Computed values

GGA-PBE predicts that the (11$\bar{2}$0) surface plane of silver bismuth sulfide (AgBiS$_2$) (R$\bar{3}$m) (t$_{film}$ = 6.1 Å) has a surface energy per unit area of 0.6 J/m^2.
revPBE predicts that a (10-11) film of Mg3Cd (about 7 Å thick) (remark: doubtful: the k-mesh, or the interpolation on it, may be too coarse) has a density of states within about 0.2 eV of the Fermi energy of 0.398 states/eV per atom.
SevenNet-0 (machine-learned potential) predicts that β-tin nitride (P6$_3$/m) (remark: without LO-TO splitting) has a highest Γ-point phonon frequency of 704 1/cm.
GGA-PBEsol predicts that the (11$\bar{2}$0) surface plane of In$_3$AgNi (P3m1) (t$_{film}$ = 4.6 Å) (remark: doubtful: it includes the strain energy of another functional's geometry) has a surface energy per unit area of 0.8 J/m^2.